Calculated properties

Calculations on tetragonal bismuth oxytelluride [I4/mmm] with r2SCAN with spin–orbit coupling (remark: The undoped crystal's own electrons and holes change the coefficient by 10 μV/K or more up to 10²⁰ per cm³ at 300 K, up to 10²⁰ at 600 K and up to 10²⁰ at 900 K, and the second set's often at heavier doping and lower temperature too. Those values, of which some even have their sign reversed, hang on the overlap, and on giving electrons and holes the same relaxation time. r2SCAN can close a real gap. HSE06 gives these bands a gap of 0.05 eV) yield a σ/τ (undoped, 300 K) of 8.8 ×10¹⁸ per Ω m s, a σ/τ (undoped, 600 K) of 15 ×10¹⁸ per Ω m s and a σ/τ (undoped, 900 K) of 22 ×10¹⁸ per Ω m s.
With r2SCAN with spin–orbit coupling, we obtain for monoclinic HgCu$_{2}$GeTeS$_{3}$ [Cm] (remark: The undoped crystal's own electrons and holes change the coefficient by 10 μV/K or more up to 10¹⁸ per cm³ at 300 K, up to 10¹⁹ at 600 K and up to 10²⁰ at 900 K, and the second set's often at heavier doping and lower temperature too. Those values, of which some even have their sign reversed, hang on the gap, and on giving electrons and holes the same relaxation time. r2SCAN usually makes a gap too narrow. HSE06 gives these bands a gap of 0.80 eV) a relaxation-time-normalized electrical conductivity of the undoped crystal along its most conductive axis at 300 K of 0.045 ×10¹⁸ per Ω m s, a relaxation-time-normalized electrical conductivity of the undoped crystal along its most conductive axis at 600 K of 0.72 ×10¹⁸ per Ω m s, a relaxation-time-normalized electrical conductivity of the undoped crystal along its most conductive axis at 900 K of 2.7 ×10¹⁸ per Ω m s, a σ$_{2}$/τ (undoped, 300 K) of 0.039 ×10¹⁸ per Ω m s, a σ$_{2}$/τ (undoped, 600 K) of 0.65 ×10¹⁸ per Ω m s and a σ$_{2}$/τ (undoped, 900 K) of 2.1 ×10¹⁸ per Ω m s.
With HSE06 with spin–orbit coupling, we obtain for orthorhombic ZrGeTeSe$_{3}$ [Cmc2$_{1}$] an intrinsic a-axis conductivity per unit relaxation time (σ$_{a}$/τ) at T = 600 K of 0.0012 ×10¹⁸ per Ω m s, an intrinsic a-axis conductivity per unit relaxation time (σ$_{a}$/τ) at T = 900 K of 0.038 ×10¹⁸ per Ω m s, a σ$_{bb}$/τ at zero doping and T = 600 K of 0.00081 ×10¹⁸ per Ω m s, a σ$_{bb}$/τ at zero doping and T = 900 K of 0.022 ×10¹⁸ per Ω m s, an undoped electrical conductivity over relaxation time along the c axis at 600 K of 0.0014 ×10¹⁸ per Ω m s and an undoped electrical conductivity over relaxation time along the c axis at 900 K of 0.038 ×10¹⁸ per Ω m s.
With r2SCAN with spin–orbit coupling, we obtain for tetragonal Pd$_{4}$Ti$_{2}$HfSb$_{4}$ [I$\bar{4}$2m] (remark: The undoped crystal's own electrons and holes change the coefficient by 10 μV/K or more up to 10¹⁸ per cm³ at 600 K and up to 10¹⁹ at 900 K, and the second set's often at heavier doping and lower temperature too. Those values hang on the gap, and on giving electrons and holes the same relaxation time) an intrinsic a-axis conductivity per unit relaxation time (σ$_{a}$/τ) at T = 600 K of 0.0093 ×10¹⁸ per Ω m s, an intrinsic a-axis conductivity per unit relaxation time (σ$_{a}$/τ) at T = 900 K of 0.19 ×10¹⁸ per Ω m s, an undoped electrical conductivity over relaxation time along the c axis at 600 K of 0.013 ×10¹⁸ per Ω m s and an undoped electrical conductivity over relaxation time along the c axis at 900 K of 0.26 ×10¹⁸ per Ω m s.
With HSE06 with spin–orbit coupling, we obtain for monoclinic Ga$_{2}$Cu$_{2}$TeSe$_{3}$ [C2] a relaxation-time-normalized electrical conductivity of the undoped crystal along its most conductive axis at 900 K of 0.0023 ×10¹⁸ per Ω m s, a σ$_{2}$/τ (undoped, 900 K) of 0.0022 ×10¹⁸ per Ω m s and a σ/τ (no doping, third principal direction, T = 900 K) of 0.0021 ×10¹⁸ per Ω m s.
Calculations on rhombohedral silver orthotellurate [R$\bar{3}$] with HSE06 with spin–orbit coupling yield an intrinsic a-axis conductivity per unit relaxation time (σ$_{a}$/τ) at T = 900 K of 0.0096 ×10¹⁸ per Ω m s and an undoped electrical conductivity over relaxation time along the c axis at 900 K of 0.0069 ×10¹⁸ per Ω m s.
With HSE06 with spin–orbit coupling, we obtain for hexagonal trirubidium arsenide [P6$_{3}$/mmc] an intrinsic a-axis conductivity per unit relaxation time (σ$_{a}$/τ) at T = 300 K of 0.0020 ×10¹⁸ per Ω m s, an intrinsic a-axis conductivity per unit relaxation time (σ$_{a}$/τ) at T = 600 K of 0.24 ×10¹⁸ per Ω m s, an intrinsic a-axis conductivity per unit relaxation time (σ$_{a}$/τ) at T = 900 K of 1.3 ×10¹⁸ per Ω m s, an undoped electrical conductivity over relaxation time along the c axis at 300 K of 0.0028 ×10¹⁸ per Ω m s, an undoped electrical conductivity over relaxation time along the c axis at 600 K of 0.33 ×10¹⁸ per Ω m s and an undoped electrical conductivity over relaxation time along the c axis at 900 K of 1.7 ×10¹⁸ per Ω m s.
Calculations on orthorhombic MgBaSi [Pnma] with HSE06 with spin–orbit coupling yield an undoped electrical conductivity over relaxation time along the c axis at 300 K of 0.0028 ×10¹⁸ per Ω m s, an undoped electrical conductivity over relaxation time along the c axis at 600 K of 0.25 ×10¹⁸ per Ω m s and an undoped electrical conductivity over relaxation time along the c axis at 900 K of 1.4 ×10¹⁸ per Ω m s.